DFT results

the gas-phase abstraction Ru(acac)3 + H → Ru(CH3C(O)CHC(CH2)O)(acac)2 + H2 (acac: acetylacetonate) was studied in ωB97X-D3(BJ), where its Hirshfeld charge of Ru in the first product equals 0.57 e, its length of the new H-H bond in the second product equals 0.76 Å and its H–H Mayer bond order (newly formed bond, second product) equals 1.00.